Computed values

Al₄ZnNi₂Ti (I4/mmm), vanadium replacing titanium, site fraction 1/4 by SevenNet-l3i5 (machine-learned potential) -> energy of substitution 0.83 eV